Calculated properties

orthorhombic ZrTi₅Be₂N₂ (Amm2, no. 38); r2SCAN; bulk modulus K 157 GPa
LaAgO2 (R-3m); r²SCANh; magnetic moment per atom 0.00 μB/atom
rhombohedral ReIr₃ (R3̄, no. 148); r2SCAN; modulus of rigidity 228 GPa; modulus of elasticity in tension 573 GPa
monoclinic LuHfTaO₆ (Cc, no. 9); HSE06; magnetic moment per atom 0.00 μB/atom